With HSE06, we obtain for Cu2InGaO4 (P-3m1, trigonal) a formation energy of -1.3 eV/atom.